- a-InGaZnO4 (cooling rate 270 K/ps), O atom (neighbours Ga at 1.87 Å (which has 4 O), Zn at 2.01 Å (4 O), Zn at 2.08 Å (4 O), In at 2.30 Å (6 O)), sample 5, generated by quenching, no defect introduced: HSE06 ΔSCF on r²SCAN geometries (remark: not checked against measurements; a learned potential made the glass) XPS chemical shift ΔEb of the O 1s level relative to its mean in the defect-free film 0.57 eV
- hydroxylated α-cristobalite SiO2(101) (single silanols, 4.9 OH/nm²), O atom (bonded to Mo) of intact adsorbed MoOCl4, 0.61 nm⁻² coverage: PBEsol ΔSCF on r²SCAN+rVV10 geometries (remark: not checked against measurements) O 1s binding energy shift relative to O bonded to Mo in gas-phase MoOCl4 -1.19 eV
- monoclinic HfO2, In on the Hf site, charge -1, atom: O with 3 Hf at 2.11 to 2.19 Å and 1 In at 2.39 Å, 2.4 Å from the defect: r²SCAN ΔSCF (remark: such values missed their lab check) oxygen 1s core-electron binding energy minus its value at the same site in the defect-free lattice -0.54 eV, O 1s core-level shift with respect to the site-averaged pristine bulk value -0.30 eV, O 1s BE shift due to initial-state effects, relative to the same lattice site in the pristine bulk -0.49 eV, ΔEB(O 1s) due to final-state effects (vs. the same site in the pristine host) -0.05 eV